Computed values

* a free-standing (101) film of 12 cation layers cut from polar orthorhombic (Pca21) HfO2, polar axis c, bare: LDA on r²SCAN+rVV10 geometries (remark: not checked against measurements; it may have no barrier to the lower form; only metastable) vacuum level step across the film (positive-polarization side minus negative-polarization side) -3.74 eV
* polar o-phase (Pca21) Hf0.5Zr0.5O2 (101) film with 8 layers of metal ions and vacuum on both sides, polar axis c, Hf and Zr in alternate planes, with 4 H2O taken up on each face per 37 Å² cell: LDA on r²SCAN+rVV10 geometries (remark: not checked against measurements; it may have no barrier to the lower form; some molecules are loosely bound and turn easily; sensitive to the arrangement of H; only metastable) vacuum level step across the film (positive-polarization side minus negative-polarization side) -2.07 eV
* polar o-phase (Pca21) ZrO2 (001) film with 8 layers of metal ions and vacuum on both sides, polar axis c, with 2 H2O taken up on each face per 27 Å² cell, faces named by its polarization as cut: LDA on r²SCAN+rVV10 geometries (remark: not checked against measurements; the film left that phase as it relaxed, and what it became depends on the search; sensitive to the arrangement of H) vacuum level step across the film (positive-polarization side minus negative-polarization side) -0.69 eV